formula; space group; system; theory; result
Sn14ZnPd15La18; Amm2, No. 38; -; r²SCAN; "mass per unit volume 7.84 g/cm3; ΔE vs. competing phases 95 meV per atom; atomisation energy per atom 4.60 eV per atom; total density of states (TDOS) at EF 0.66 per eV per atom"
AuCs2H2; I4/mmm, No. 139; (001) slab; r²SCAN+rVV10; γ_surf 0.28 J/m²
SnPbK2IBrCl4; P-1, No. 2; (11-1) slab; r²SCAN+rVV10; γ_surf 0.23 J/m²
TaAlCaSrO6; Pc, No. 7; -; r²SCAN; heat of formation -3.35 eV per atom
Ni4CaSb2; I4/mcm, No. 140; -; a learned potential, on a structure that the potential relaxed and DFT didn't; "mean atomic volume of the structure optimised with a machine-learned potential and not with DFT 16.17 Å³ per atom; energy of formation ΔEf from a machine-learned interatomic potential at the geometry optimized with that potential rather than DFT -0.450 eV per atom; MLP-predicted formation energy with respect to competing phases for a structure relaxed by the MLP only, without DFT 8 meV per atom"
HfScLiRbO3N; Pmma, No. 51; -; r²SCAN+rVV10; "mass per unit volume 6.19 g/cm3; ΔE vs. competing phases 87 meV per atom; atomisation energy per atom 6.00 eV per atom"
rock-salt ScP; -; (100) slab; r²SCAN; vacuum work function 4.43 eV
PtFe3B2; P-1, No. 2; (001) slab; r²SCAN; E_ads(O) from r2SCAN -0.46 eV